Computed values

polar orthorhombic hafnium dioxide [Pca2<sub>1</sub>], yttrium–hydrogen defect pair (Y<sub>Hf</sub>–H<sub>i</sub>), charge -1, spin 1/2, about C1 symmetry, nucleus: H with 1 O at 1.53 Å, 2 Hf at 2.18 to 2.39 Å and 1 Y at 2.39 Å, part of the defect and with the most spin; r2SCAN on HSE06 geometries (remark: this charge is never the stable one; the electron may be partly the host's own); A<sub>iso</sub>(¹H): 812 MHz; electron–nuclear dipolar coupling A<sub>dip</sub> of ¹H (A∥ = A<sub>iso</sub> + 2A_dip): 7.77 MHz; net unpaired spin inside the atomic Voronoi polyhedron: 0.466 electrons
α-cristobalite SiO<sub>2</sub>(101) surface with 4.9 single silanol groups per nm², O atom (in BrHOSb; bonded to H and Sb; accepting an H bond from O, donating an H bond to O) of the adsorbed product of the step O-SbBr2* + H2O → O-SbBr(OH)* + HBr (earlier: SbBr3 binds at O-H and loses Br as HBr), 0.61 nm⁻² coverage; r2SCAN ΔSCF on r2SCAN+rVV10 geometries (remark: not checked against measurements; the product may have lower forms; less sure, as electrons probably drifted into a level that the hole pulls down); XPS chemical shift of O 1s vs. O bonded to 2 H in H<sub>2</sub>O(g): -2.10 eV; final-state term of ΔBE(O 1s) vs. gas-phase H<sub>2</sub>O (reference O bonded to 2 H): -2.94 eV
amorphous In-Ga-Zn oxide (In:Ga:Zn = 2:3:1), Zn atom (bonded to 4 O at 1.96 to 2.12 Å), defect-free, quenched sample 7; r2SCAN (remark: such values missed their lab check; a learned potential made the glass; the sign means little, as η is near 1); ⁶⁷Zn NMR quadrupolar coupling parameter C_Q: 25.2 MHz; quadrupole asymmetry parameter η: 0.98
the reaction W(CH3)6* + O* → W(CH2)(CH3)5* + OH* on W(110); harmonic transition-state theory on optB88-vdW//rev-vdW-DF2 (remark: the same calculation in rev-vdW-DF2 missed its lab check on barriers); log10(k<sub>f</sub>/s⁻¹) at 200 °C, per site at unit coverages: 0.4; log10(k<sub>f</sub>/s⁻¹) at 300 °C, per site at unit coverages: 2.4; log10(k<sub>f</sub>/s⁻¹) at 400 °C, per site at unit coverages: 3.8; log10(k<sub>rev</sub>/s⁻¹) at 300 °C, per site at unit coverages: -8.4
amorphous InGaZnO4 of low density (4.75 g/cm³), Zn atom (neighbours O at 1.94, 1.97 and 2.10 Å; nearest metal Ga at 2.76 Å; 4.22 Å from the defect) at an O vacancy holding one H (charge 0; as H on metal; the missing O was bonded to 3 In; nearest metals In at 2.2 Å, In at 2.3 Å, In at 2.4 Å, Zn at 3.2 Å and In at 3.7 Å); LAK on r2SCAN geometries (remark: not checked against measurements; a learned potential made the glass; it may ionize in a larger cell; the isotropic part lacks core polarization; this form is never the stable one in HSE06); ⁶⁷Zn isotropic hf coupling: 502 MHz; principal ⁶⁷Zn HFCC (smallest in magnitude): 489 MHz; ⁶⁷Zn HFC tensor principal value of intermediate magnitude: 491 MHz; largest-magnitude principal value of the ⁶⁷Zn hyperfine tensor: 524 MHz
one Cl atom on free-standing monolayer h-BN with a six-atom hole (one ring), where it lands; RPBE-D3(0) on r2SCAN+rVV10 geometries; total spin moment M<sub>s</sub>: 1 Bohr magnetons
O2 adsorbed on hydroxylated MgO(111), with 13.1 bridging OH per nm², coverage 1.09 per nm², intact; HSE06-D3//r2SCAN+rVV10 (remark: not checked against measurements; the gap nearly closes, so it's sensitive to the cell and method); energy of adsorption, negative when adsorption is favorable: -0.10 eV
oxygen interstitial (O_i) in amorphous In-Ga oxide with In:Ga = 3:1, site hosting a peroxo group at defect charge 0, one O having Ga and In neighbors at 2.04 and 2.14 Å respectively, its partner three In at 2.16, 2.32 and 2.40 Å; r2SCAN (remark: a learned potential made the glass; not checked against measurements, and a related check on crystals missed; a single hole may be bound too weakly; one site in one model; includes a lasting rearrangement of the glass); (0/-) level's depth below the conduction band minimum: 0.17 eV; (0/-) level relative to the valence band maximum: 1.15 eV
CH<sub>3</sub> adsorbed on Al/Ni-terminated NiAl(110) precovered with 7.5 CH<sub>3</sub> per nm², A = 0.94 nm²; rev-vdW-DF2 (remark: the layer rearranges into a lower form than its reference); net charge of the adsorbed species by Bader analysis: -0.55 e; work function shift upon adsorption: -0.16 eV; highest harmonic vibrational frequency of the adsorbate: 2911 cm-1
SiH2(NEt2)2 adsorbed on bare bixbyite In2O3(111), coverage 0.56 per nm², intact; HSE06-D3//r2SCAN+rVV10 (remark: not checked against measurements; at best metastable, as a reacted form is lower in r2SCAN+rVV10); energy of adsorption, negative when adsorption is favorable: -2.24 eV
the reaction CN* → C* + N* on Al/Cu-terminated θ-CuAl2(101); harmonic transition-state theory on rev-vdW-DF2 (remark: this method missed its lab check on barriers; the surface itself rearranges; the saddle has no imaginary mode on a rigid slab); log10(k<sub>rev</sub>/s⁻¹) at 300 °C, per site at unit coverages: -5.0
clean Ge(100)-p(2×2) with buckled dimers, one impact of a neutral 50 eV Ar atom, perpendicular incidence, nominal impact point 0.1 Å from the topmost Ge, incidence axis 0.10 Å from Ge in the top layer and 1.87 Å from Ge 1.6 Å below that layer, T<sub>s</sub> = 0 K; r2SCAN molecular dynamics (remark: the slab is thin for this impact; one trajectory, not a mean); largest depth attained by Ar along the inward normal from the uppermost host atom (negative above it): -1.11 Å
hexagonal molybdenum monocarbide (MoC) [P-6m2], indium at an interstitial site (In<sub>i</sub>); PBEsol on r2SCAN geometries (remark: not checked against measurements; it pushes an atom of C off its site); dissolution energy of In, referenced to bulk In: 11.84 eV
non-polar orthorhombic (Pbcn) Hf0.75Zr0.25O2 with La on 6.25% of the cation sites and compensating vacancies on 1.56% of the O sites, stress-free, one quasi-random Hf23Zr7La2O63 cell; r2SCAN (remark: not checked against measurements); energy relative to the polar orthorhombic Pca2_1 phase: 48.6 meV per formula unit
amorphous In-Zn-O with In:Zn = 1:3, Zn atom (bonded to 4 O; 2.42 Å from the defect) at interstitial H (charge -1; as a hydroxyl; nearest metals Zn at 2.3 Å, Zn at 2.4 Å, Zn at 2.5 Å, Zn at 2.5 Å and Zn at 2.5 Å); LAK on r2SCAN geometries (remark: such values missed their lab check; a learned potential made the glass; it may ionize in a larger cell; metals trap two of the electrons, and in HSE06 such forms are almost never as stable as charge +1); ⁶⁷Zn NMR quadrupolar coupling parameter C_Q: 17.5 MHz
RuCl4* + Al* → AlCl* + RuCl3* on RuAl(110) (mixed Al/Ru termination); harmonic transition-state theory on RPBE//rev-vdW-DF2; log10(k<sub>f</sub>/s⁻¹) at 200 °C, per site at unit coverages: 5.3; log10(k<sub>f</sub>/s⁻¹) at 300 °C, per site at unit coverages: 6.8; log10(k<sub>f</sub>/s⁻¹) at 400 °C, per site at unit coverages: 7.8; log10(k<sub>rev</sub>/s⁻¹) at 300 °C, per site at unit coverages: 2.9
tetragonal SnO<sub>2</sub> (P42/mnm) doped with 5.7×10²⁰ cm⁻³ I (1.04% of the O sites), periodic array of neutral dopants, undoped r2SCAN lattice, site symmetry m, no SOC; r2SCAN (remark: not checked against measurements; another form is close in energy, and other methods may prefer it); rms electron–impurity matrix element times supercell volume at momentum transfer 0.57 Å⁻¹, 1.07 eV from the band edge: 85 eV Å³
gallium(III) arsenide (GaAs), arsenic–gallium defect pair (As<sub>Ga</sub>–Ga<sub>As</sub>), S = 1/2 center, net charge -1, symmetry ~C3v; PBEsol on HSE06 geometries (remark: this charge is never the stable one); total spin population on the As atoms: 0.69 electrons; total spin population on the Ga atoms: 0.31 electrons
Br-adsorbed Si(111) (θ = 1.3 Br/nm², clean starting surface: 2×2 with adatoms and rest atoms), removal of one surface atom as SiBr2(g), cell area 1.53 nm²; HSE06//r2SCAN+rVV10 (remark: not checked against measurements; an upper bound); removal energy of the most easily removed site found, with surface species providing any ligands: 4.04 eV
3C-carborundum [F-43m], tungsten atom occupying a silicon lattice site (W<sub>Si</sub>), 3C polytype, charge +1, spin 1/2, about D2d symmetry, nucleus: C with 4 Si at 1.88 to 1.89 Å, 3.63 Å from the atom with the most spin, mean of 4 alike; PBEsol on HSE06 geometries (remark: not a gapped ground state in this method); isotropic HFCC for ¹³C: 0.16 MHz; axial component b of the carbon-13 hyperfine tensor (A∥ = a + 2b): 0.20 MHz; net unpaired spin inside the atomic Voronoi polyhedron: 0.001 electrons
adsorbed Hf monomer at a type-B step (triangular microfacet) on Ti(0001); transition-state theory on PBEsol (remark: the same calculation in r2SCAN+rVV10 missed its lab check on barriers; the adatom is metastable, as it's lower once it enters or rearranges the surface); ledge-diffusion hop rate per path along the step bottom at 25 °C: 2e+06 s⁻¹; ledge-diffusion hop rate per path along the step bottom at 100 °C: 3.1e+07 s⁻¹; ledge-diffusion hop rate per path along the step bottom at 250 °C: 6.9e+08 s⁻¹; ledge-diffusion hop rate per path along the step bottom at 400 °C: 3.9e+09 s⁻¹
Mo atom dissolved interstitially in amorphous GeS<sub>2</sub>, net charge 0, mean of the cells; r2SCAN (remark: not checked against measurements; a learned potential made the glass; a saddle is unconfirmed; the guest binds to a flaw of the glass in some cells; a lower path may be missing); activation barrier for moving 10 Å from the ground-state site: 2.58 eV
C [Fd-3m], B on C's site next to interstitial C, in its lowest form at each charge; DD-r2SCAN; algebraically smallest eigenvalue of P<sub>ij</sub>, the elastic dipole tensor, in the 0 charge state (positive if the crystal expands): 14.8 eV; middle principal value of the elastic dipole tensor P<sub>ij</sub> at q = 0 (positive = expands the crystal): 21.2 eV; largest principal value of the elastic dipole tensor in charge state 0 (positive for lattice expansion): 64.9 eV
one additional C atom incorporated in an amorphous Al<sub>60</sub>Ti<sub>40</sub> matrix, in one cell, at the highest saddle of the easiest endless path, with nearby atoms Ti 1.97, Ti 1.97, Ti 2.00, Al 2.07 Å away, without zero-point energy; PBEsol on rescaled r2SCAN geometries (remark: not checked against measurements; for H in metallic glasses such barriers are mostly above the measured ones; a learned potential made the glass); activation energy for permeation per atom, referenced to carbon in diamond: 0.95 eV; diffusion barrier: 2.18 eV